{"formula": "tetragonal SrPbBr2Cl2", "sg": "P-4m2, #115", "xc": "LDA (VWN)", "remark": "doubtful: it includes the strain energy of another functional's geometry", "ΔH_mix relative to SrPbCl4 (P4/mmm) and SrPbBr4 (P4/mmm) [meV atom⁻¹]": 12.51}